Calculated properties

Compound, Space group, System, Functional, Result
(110)-oriented RhCu4Al5 surface, P4/m, film thickness 4.6 Å, HISS, calculated band gap 0.00 eV
MnNiS4, C2/m, -, GAM, magnetic moment 0.44 μB/atom
Bi2S2Te, R-3m, "sheet, 3 layers", HSE06+D3, mean distance to the nearest neighbour 2.830 Å; height between the outermost atoms 26.71 Å; mean spacing of the layers 9.868 Å
ordered PbS0.2Te0.8, Immm, -, SevenNet-l3i5 (machine-learned potential), formation energy -0.42 eV/atom
Ca6LaTe8, I4/mmm, "neutral La interstitial, 30-atom cell, from the pure elements", r2SCAN, formation energy -5.10 eV
Ta10Nb2Ru3, Cm, -, HISS, calculated band gap 0.00 eV
Ba4N2HI, R-3m, "Se substituting for I, 1 in 4", SOGGA11, calculated widest gap near the Fermi level 1.362 eV; calculated gap between filled and empty levels 0.000 eV
FeSi-type PdAl, -, "germanium incorporated on the palladium sublattice, 1 out of 16", r2SCAN, lattice constant a 4.883 Å; mean distance from the doped site to its 13 nearest neighbours 2.841 Å; change in volume per atom 1.131 %